GGA-PBE gives Nb4C3N in Pm-3m a compression modulus of 304 GPa.